Computed values

At the r2SCAN level, RbBa₃Bi₄O₁₂ in R32 shows a formation energy of -1.82 eV per atom.
According to r2SCAN, of the electrons alone, at long wavelengths, zirconium trisulfide (ZrS₃) in P2₁/m has a refractive index of 2.571 and a birefringence of 0.622.
According to the Bethe-Salpeter equation (on r2SCAN's bands), NaSn₂F₅ in P1̄ has a binding energy of the lowest singlet exciton by the Bethe-Salpeter equation of 0.734 eV, a height of the first bright exciton above the lowest singlet of 0.000 meV, a total oscillator strength of the first bright exciton of 4.61 per nm³, a best-polarised oscillator strength of the first bright exciton of 13.8 per nm³ and a height of the lowest singlet exciton above the lowest triplet of 549.8 meV.
At the r2SCAN level, YZnPS in P3m1 (temperature: 300) shows a lattice thermal conductivity in its best direction at 300 K by the Boltzmann equation in r2SCAN of 8.62 W/(m K), a mean lattice thermal conductivity with one isotope of each element at 300 K by the Boltzmann equation in r2SCAN of 8.36 W/(m K), a share of the heat-carrying phonons' scattering that is by four-phonon collisions at 300 K by the Boltzmann equation in r2SCAN of 6 % and a free path beyond which half of the heat is carried at 300 K by the Boltzmann equation in r2SCAN of 78.2 nm.
According to HSE06, Ge₂(BO₃)I in P321 has a theoretical least direct gap of 3.79 eV.
According to r2SCAN, CaPd2Tl in Fm-3m has a formation energy of -0.53 eV per atom.
At the HSE06 level, CsSrH3 in Pm-3m shows a theoretical least direct gap of 3.83 eV.
At the r2SCAN level, LiSbS₂ in C2/c (remark: without LO-TO splitting) shows a highest zone-center phonon frequency of 299 cm⁻¹.
According to r2SCAN, BaSn₅ in P6/mmm has a highest vibration at Γ, without the longitudinal shift of 138 cm⁻¹, a lowest optical vibration of 28 cm⁻¹ and a frequency of Ba in step with its own copies of 72 cm⁻¹.
At the r2SCAN level, ScP3O8F2 in P1 shows an electronic permittivity of 2.38, a lowest optical vibration at Γ of 64 cm⁻¹ and a highest vibration at Γ, with the longitudinal shift of 1359 cm⁻¹.
According to r2SCAN+U, CoMnO₂ in P3m1 has a formation energy of -1.59 eV per atom.
At the r2SCAN level, FeSi-type RhSn shows a formation energy of -0.46 eV per atom.